With r2SCAN, we obtain for IrGa2 (space group Fm-3m) a D_calc of 10.85 g/cc, a decomposition energy (negative if stable) of 71 meV atom⁻¹, an energy of cohesion of 4.70 eV/atom and a DOS(EF) of 0.41 per eV per atom. With r2SCAN, we obtain for LiLa2CoO6 (space group I4/m) a D_calc of 6.59 g/cc, a decomposition energy (negative if stable) of -8 meV atom⁻¹ and an energy of cohesion of 5.71 eV/atom. Calculations on YPdIn2 (space group Cmcm) with r2SCAN yield a heat of formation of -0.8 eV/atom. Calculations on ordered Hf1.5Zr0.5O3 (space group Cmm2) with r2SCAN yield a magnetic moment of 0.0 μB per atom. With a model fitted to full electron-phonon transport (PBEsol, on bands fitted to HSE06's), we obtain for In2GaN3 (space group Cmc21) (carriers: electrons) a peak directionally averaged thermoelectric power factor for electrons, predicted by a model fit to full matrix elements of 18 μW/(cm K²). Calculations on NiIn3 (110) (space group Cm) (no spin) with RPBE yield an E_surf of 0.6 J/m². Calculations on La4Si2O8NF (space group P21) with r2SCAN yield a magnetic moment of 0.0 μB per atom. With r2SCAN, we obtain for GdHfTaO6 (space group Pna21) an average volume per atom of 13 Å³ per atom. With r2SCAN, we obtain for a neutral O vacancy in Ba2CaMoO6 (space group I4/m) (remark: unsure) a total magnetic moment change ΔM upon vacancy formation of 0.00 μB. Calculations on Cu2Si2O5 (space group Cmcm) with r2SCAN yield a magnetic moment of 0.0 μB per atom. With r2SCAN+rVV10, we obtain for Ba2InO3Cl (space group P4/nmm) a magnetic moment of 0.0 μB per atom. Calculations on Cs6RhPd23Te12 (space group Immm) with r2SCAN (remark: the magnetic order is undecided) yield a largest local moment of 0.31 μB, a magnetization of 0.02 T, a magnitude of the spin polarisation of the Fermi-level density of states of 6 % and an energy of the lowest non-ferromagnetic order relative to the ferromagnetic state of 1 meV per magnetic atom. Calculations on HgBeSe2 (space group I-42d) with r2SCAN yield an incompressibility of 63 GPa. With r2SCAN+rVV10, we obtain for Sn2Se3 (space group C2/m) a heat of formation of -0.4 eV/atom. With r2SCAN, we obtain for Mg4Pd12B (space group Im-3m) an average volume per atom of 15 Å³ per atom. Calculations on FeCo3Si8 (space group Pm-3m) with r2SCAN yield an incompressibility of 196 GPa. Calculations on FePd2 (space group P-3m1) with r2SCAN yield an average volume per atom of 14 Å³ per atom. With r2SCAN, we obtain for Ni5Cu7 (space group Cmmm) an average volume per atom of 11 Å³ per atom. With r2SCAN, we obtain for NaNi2SbAs2 (space group P63/mmc) a D_calc of 6.18 g/cc, a decomposition energy (negative if stable) of 62 meV atom⁻¹, an energy of cohesion of 3.41 eV/atom and a DOS(EF) of 0.42 per eV per atom. Calculations on Nb4CoGa (space group Cmmm) with r2SCAN yield a heat of formation of -0.2 eV/atom. With r2SCAN, we obtain for V2SiC (space group P63/mmc) an incompressibility of 220 GPa. With HSE06, we obtain for LiCuGa2O4 (space group P21) a calculated band-gap energy of 1.5 eV. Calculations on Hf3Sb2N2 (space group R-3m) with r2SCAN yield an incompressibility of 56 GPa. Calculations on RhPdCu2ZnAl3 (space group R3m) with r2SCAN yield an average volume per atom of 13 Å³ per atom.